crystal & symmetry & functional & result \\
\hline
Ca3B2N4 & Pnnm, no. 58 & r2SCAN & m_e* along c 0.45 m0; m_e* along b 0.47 m0; a-axis electron effective mass 0.47 m0 \\
Ba2AcNpO6 & P2_1/c, no. 14 & r2SCAN & m_e* along b 35 m0 \\
LiMnI3 & C2/m & r²SCAN+U+rVV10 & m_e* along b 1.2 m0; m_e* at 10° from the (100) plane normal 40 m0 \\
Fr5HF4 & I4/m, no. 87 & r²SCAN+rVV10 & electron effective mass in the ab plane 0.79 m0; m_e* along c 0.41 m0 \\